DFT results

BLYP run on high tridymite (SiO2), +3.6% shear deformation between [1-100] and [0001] finished: electron effective mass = 0.61 m0; vs lab value: SiO2 (amorphous): electron mass = 0.5 m_e (film, tunnelling effective mass, thermally grown thin oxide, Fowler-Nordheim tunnelling)